Within HSE06, Ni4MnGe3 [#229] (remark: not the ground state) is found to have a formation energy of -0.2 eV/atom.
Within PBEsol, HfZrSnC [P-3m1] is found to have a formation energy of -0.9 eV/atom.